First-principles data

PBEsol gives monoclinic ZrU3S4Se4 (Pm) a mean distance from U to its 9 nearest neighbours of 2.872 Å and a mean distance from Zr to its 9 nearest neighbours of 2.798 Å.
r2SCAN+SOC predicts that the (110) orthorhombic intermetallic RhSn4 surface (Ccce) (11.1 Å thick film) has a work function of 4.29 eV.
PBEsol+D3 predicts that tetragonal zinc cadmium sulfide ZnCd4S5 (I-4) (remark: doubtful: it includes the strain energy of another functional's geometry) has a formation energy of -0.71 eV/atom.
MACE-MPA-0+D3(BJ) (machine-learned potential) predicts that a substitutional Na impurity at the Sr site in trigonal strontium osmium oxide Sr2OsO6 (P-3) (sublattice concentration 1/6) has a substitution energy of 4.36 eV.